Simulation summary

MACE-MPA-0 (machine-learned potential) predicts that rhombohedral Mg2InGa3O8 in #166 has a formation energy of -2.2 eV per atom.

DFT (PBE) predicts that rhombohedral Fe2Co4InPb in #166 has a formation energy of 0.2 eV per atom.

PET-OMAD-S (machine-learned potential) predicts that ScTaB4 in Pmmm has a formation energy of -0.9 eV per atom.

DFT (PBE) gives tetragonal HgMgSeTe in #123 a formation energy of -0.5 eV per atom.

MACE-MPA-0 (machine-learned potential) gives tetragonal HfTi2MoN4 in #123 a formation energy of -1.4 eV per atom.

DFT (PBEsol) predicts that Mg2Cd2SeTe3 in Fmm2 has a formation energy of -0.7 eV per atom.

DFT (PBEsol) predicts that Ta5Nb in Pmm2 has a formation energy of 0.2 eV per atom.

r2SCAN meta-GGA predicts that rhombohedral Ga6O in #166 has a formation energy of -0.4 eV per atom.

PET-OMat-S (machine-learned potential) predicts that hexagonal La7Rh3 in #186 has a formation energy of -0.5 eV per atom.

SCAN gives Al3As2Sb in P3m1 (remark: doubtful: it includes the strain energy of another functional's geometry) a formation energy of -0.4 eV per atom.

optB88-vdW predicts that MgAgAs-type LuAuSn has a formation energy of -0.7 eV per atom.

DFT (PBEsol) gives orthorhombic TaWMoAs3 in #38 a formation energy of -0.3 eV per atom.